Simulation summary

WC run on CuHgInTe3 (space group Cm) (remark: doubtful: it includes the strain energy of another functional's geometry) finished: formation energy = -0.2 eV per atom
DFT-HSE06 run on Ru2CoNi3 (space group P3m1, #156) (remark: doubtful: it includes the strain energy of another functional's geometry) finished: formation energy = 0.1 eV per atom
DFT-r2SCAN run on HfPtGa6 (space group R-3m) finished: formation energy = -0.3 eV per atom
DFT-HSE06 run on BaMg2Ge2 (space group I4/mmm) (remark: doubtful: it includes the strain energy of another functional's geometry) finished: formation energy = -0.5 eV per atom
DFT-r2SCAN run on BaAg2Bi2 (space group P4/nmm) finished: formation energy = -0.5 eV per atom
PET-OMat-S (machine-learned potential) run on SrY2Ni4Ga2 (space group C2/m, #12) finished: formation energy = -0.5 eV per atom
DFT-PBEsol run on HfPd4Au4 (space group I4/mmm, #139) finished: formation energy = -0.4 eV per atom
DFT-r2SCAN run on Ag2GeTe3 (space group Cc) finished: formation energy = -0.1 eV per atom
MS1 run on Rb2ZrBr5Cl (space group I4mm) finished: formation energy = -1.9 eV per atom
HSE06+D3(BJ) run on Ga7AlTe3Se5 (space group P3m1, #156) finished: formation energy = -0.5 eV per atom
DFT-HSE06 run on In4Si (space group P-1) finished: formation energy = 0.2 eV per atom
DFT-PBEsol run on Co3Cu (space group P4/mmm, #123) finished: formation energy = 0.1 eV per atom